First-principles data

Formula; System; Theory; Remark; ¹⁷O Fermi contact term [MHz]; Smallest-magnitude principal component of the oxygen-17 hyperfine interaction [MHz]; Intermediate-magnitude ¹⁷O A-tensor principal component [MHz]; Largest-magnitude principal value of the ¹⁷O hyperfine tensor [MHz]
amorphous InGaZnO₄ generated with a cooling rate of 270 K/ps; "O atom (neighbours Ga at 1.91 Å (which has 3 O), Zn at 1.99 Å (4 O), Zn at 2.06 Å (5 O), Zn at 2.12 Å (5 O); 2.01 Å from the defect) at an O vacancy (charge +1; the missing O was bonded to 2 In and 1 Ga; nearest metals Ga at 1.3 Å, In at 2.3 Å, In at 3.0 Å, Zn at 3.1 Å and Zn at 3.6 Å)"; r²SCAN; "not checked against measurements; a learned potential made the glass; it may ionize in a larger cell; this form is never the stable one in HSE06"; -71.0; -58.0; -59.0; -95.0